compound; space group; case; measured; method; remark; result
CaBaZr2O6; P4/mmm; -; -; r2SCAN; doubtful: it includes the strain energy of another functional's geometry; formation enthalpy -3.54 eV/atom
hexagonal KCa4AsO3; P-6m2; -; -; r2SCAN; -; atomic volume 24.0 Å^3/atom
C14 Laves phase TiFe2; -; -4.5% (0001) biaxial strain, out-of-plane dimension fixed; -; EAM (force field); -; "total energy per atom referenced to zero strain 78.40 meV/atom; average in-plane normal stress (+ tensile, − compressive) -23.03 GPa"
rock-salt TiC; -; -; shear modulus 186 GPa (face centered cubic), Young's modulus 460 GPa (cubic, ceramic, approximate), C11 513 GPa (single crystal, 298 K), C12 113 GPa (NaCl structure), C44 175 GPa (NaCl structure); r2SCAN+rVV10; -; "electronic density of states near the Fermi level (within about 0.2 eV) 0.130 states/eV per atom; G_VRH 195.4 GPa; Young's modulus (Voigt–Reuss–Hill average) 471.5 GPa; elastic modulus C11 547.8 GPa; elastic modulus C12 127.5 GPa; elastic modulus C44 186.2 GPa"